{"formula": "Al3BP4", "sg": "Cm, no. 8", "case": "(010) facet, 9.3 Å film", "xc": "PBE0@PBE", "theoretical smallest direct gap [eV]": 2.982}
{"formula": "Cs2ZrPAs", "sg": "Immm, no. 71", "case": "(100) facet, 10.3 Å film", "xc": "GGA-PBE", "density of states within about 0.2 eV of the Fermi level [states/eV per atom]": 0.870}
{"formula": "ThNi2B2C", "sg": "Fmmm, no. 69", "xc": "r2SCAN meta-GGA", "density of states within about 0.4 eV of the Fermi level [states/eV per atom]": 0.503}
{"formula": "ReSTe", "sg": "I-4m2", "case": "In substituting for Re, 1 in 8", "xc": "GGA-PBE", "lattice constant c [Å]": 10.47, "mean distance from the doped site to its 3 nearest neighbours [Å]": 2.651, "change in volume per atom [%]": 6.941}
{"formula": "L12 PtCu3", "case": "zinc at the platinum position, 1 in 8", "xc": "SevenNet-l3i5 (machine-learned potential)", "substitution energy [eV]": 0.43}
{"formula": "ordered AlP0.6As0.4", "sg": "R3m, no. 160", "case": "titanium at the aluminum position (site 1 of 5), 1 in 15", "xc": "GGA-PBE", "theoretical widest gap near the Fermi level [eV]": 0.956, "theoretical gap between filled and empty levels [eV]": 0.000}
{"formula": "Hf3S2Se3Te", "sg": "P3m1, no. 156", "case": "neutral lithium interstitial, 36-atom cell, from the pure elements", "xc": "PET-OMat-S (machine-learned potential)", "remark": "doubtful: it includes the strain energy of another functional's geometry", "defect formation energy [eV]": -1.41}
{"formula": "ordered In0.5Ga0.5Te", "sg": "I222, no. 23", "xc": "GGA-PBE", "energy of formation [eV/atom]": -0.26}